LiSbSe2 (Fd-3m), carriers: both; HSE06; electron mass in HSE06, in the lightest direction: 0.31 mₑ; electron mass in HSE06, in the heaviest direction: 0.31 mₑ; assured density-of-states mass of the electrons in HSE06: 0.59 mₑ; complexity factor of the electrons in HSE06: 11.3; assured complexity factor of the electrons in HSE06: 1.3; least vertical distance from the electrons' band to the next, near its edge, in HSE06: 0.26 eV
SrCa4SnSi2O8I4 (P1); r2SCAN; calculated least direct gap: 4.18 eV; calculated band gap with spin-orbit coupling: 4.00 eV
ZrSnO4 (Cmmm); DD-r2SCANH with spin-orbit coupling; calculated band gap: 4.91 eV
ScInTeSe (R3m); r2SCAN with the gap of HSE06, with independent particles; film's extinction coefficient k at 365 nm: 2.06; film's refractive index n at 365 nm: 3.64
zinc-blende mercury(II) selenide; r2SCAN; net moment: 0.00 μB per atom
Ca4CrV3O12 (R-3); r2SCAN+U; density: 3.72 g/cm³; energy above competing phases: 29 meV/atom; states at Fermi level: 0.12 per eV per atom
NbMoSi (Fmmm), spin-orbit: if heavy; linear response in r2SCAN; electron-phonon coupling λ in r2SCAN, with any correction for spin-orbit coupling: 0.75
Na2CaTi3W3FeCo5As9 (Cm); r2SCAN; bulk modulus: 102 GPa
Co2Sn3Se3 (R-3), (10-11) surface, no spin; r2SCAN; work function: 4.50 eV
In3SnO6 (P-1); r2SCAN+rVV10; volume: 13.3 Å³ per atom
ordered CaHf1.5Ti1.5O7 (C2/c); r2SCAN with the gap of HSE06, with independent particles; film's extinction coefficient k at 193 nm: 0.81; film's refractive index n at 193 nm: 2.15
BiGaO3 (Pc); r2SCAN; volume: 13.1 Å³ per atom
VFeCo4Ga2 (I41/amd); r2SCAN; volume: 11.6 Å³ per atom
Pb2SnO6 (P42/mnm); HSE06; calculated least direct gap: 1.00 eV; density: 8.78 g/cm³; energy above competing phases: 12 meV/atom
Au3Ge2Si3P6 (I-43m); r2SCAN; bulk modulus: 93 GPa
Se8S (C2); r2SCAN; volume: 29.1 Å³ per atom
CaTaN2 (R-3m), spin-orbit: if heavy; Eliashberg theory (on r2SCAN's linear response, with PBEsol's spin-orbit correction); coherence length without defects in r2SCAN, with any correction for spin-orbit coupling: 21 nm; spread of the superconducting gap over the Fermi surface in r2SCAN, with any correction for spin-orbit coupling: 26 %; product of λ and the phonons' mean square energy in r2SCAN, with any correction for spin-orbit coupling: 1308 meV²
ZrNbN (P4/nmm); linear response in PBEsol; electron-phonon coupling λ: 0.72
SrAg2SiTe4 (I-42m); r2SCAN+rVV10; net moment: 0.00 μB per atom
BaPd2O4 (I41/a); r2SCAN; bulk modulus: 98 GPa
Na2AuSb (Cmcm), temperature: 600, bands: hse06, carriers: electrons, doping: 19; r2SCAN's bands fitted to HSE06's (with spin-orbit coupling); band gap of the bands used, in HSE06 with spin-orbit coupling: 0.53 eV
(11-2)-oriented ordered ReSe0.5S1.5 surface (P-1); r2SCAN+rVV10; surface energy: 0.78 J/m²
ThOs2 (P63/mmc); r2SCAN; bulk modulus: 220 GPa
trilithium nitride (Pm-3m), temperature: 600, bands: hse06, doping: 21; Boltzmann transport with scattering in proportion to the density of states (r2SCAN's bands fitted to HSE06's, with spin-orbit coupling); Seebeck coefficient with 10²¹ holes per cm³ at 600 K, with scattering in proportion to the density of states: 134 μV/K
κ-gallium sesquioxide (Pna21); r2SCAN; density: 6.13 g/cm³; energy above competing phases: 16 meV/atom; cohesive energy: 4.91 eV/atom [expt.: Ga2O3 (C2/m): cohesive energy 4.94 eV per atom (heats of formation); Ga2O3 (α, corundum, R-3c): density 6.4666 g/cm³]
CuNi3O6 (Cmmm); r2SCAN; density: 6.13 g/cm³; energy above competing phases: 37 meV/atom; cohesive energy: 4.42 eV/atom; states at Fermi level: 0.16 per eV per atom
Tm3As2S3 (I4/mmm); r2SCAN; bulk modulus: 87 GPa
BaYAlTiO6 (Cm); HSEsol; energy of formation: -3.39 eV per atom
K2LiSi4As5Te2 (Cmc21); LDA; volume: 25.6 Å³ per atom
ferric antimonate (Pbcn); Boltzmann equation in r2SCAN+U (remark: without scattering by spins); ratio of the best direction's lattice thermal conductivity to the worst's at 300 K by the Boltzmann equation in r2SCAN+U: 1.16; lattice thermal conductivity in its worst direction at 300 K by the Boltzmann equation in r2SCAN+U: 7.67 W/(m K); mean lattice thermal conductivity in r2SCAN+U at 300 K: 8.20 W/(m K)
NaMn2Te3 (P63/mmc); r2SCAN+DMFT at 600 K with no U on the anions and a fixed double counting, paramagnetic, from the conductivity under 0.5 eV; plasma energy of the conductivity under 0.5 eV by DMFT: 2.38 eV
ordered TaW0.5Mo1.5 (P-3m1); Ziman's formula (on r2SCAN's electron-phonon coupling, with PBEsol's spin-orbit correction); rise of the phonon-limited resistivity with temperature at 300 K in r2SCAN, with any correction for spin-orbit coupling: 0.377 % per K